DFT results

We ran DFT-r2SCAN on In4Au2La3 [No. 12] and found that its elastic constant (C46) is -2.8 GPa.
When BiLi6P [No. 166] is calculated with r2SCAN with spin–orbit coupling, the valence spin splitting is 0.00 meV, the valence spin splitting coefficient α is 0.00 eV Å, the conduction spin splitting is 0.00 meV and the conduction spin splitting coefficient α is 0.00 eV Å.